First-principles data

crystal	system	method	normal kinetic energy of TiCl₂ at 133.52 fs [eV]	normal kinetic energy of TiCl₂ at 161.01 fs [eV]	normal kinetic energy of TiCl₂ at 191.89 fs [eV]	normal kinetic energy of TiCl₂ at 227.66 fs [eV]	normal kinetic energy of TiCl₂ at 269.77 fs [eV]	normal kinetic energy of TiCl₂ at 320.02 fs [eV]
initially bare TiN(100), with N replaced by 3 Cl at 2.8 per nm²	recoil ejection of TiCl2 from the surface, E_kick = 11.29 eV away from the surface along its normal, on TiCl₂ as a whole incl. bridging ligands, single run, 3 Ti-N and 5 Cl-Ti anchoring bonds, Ti 2.69 Å below the topmost atom, 0.71 nm² cell, 0 K	r2SCAN molecular dynamics	2.19	1.82	1.39	1.03	0.70	0.51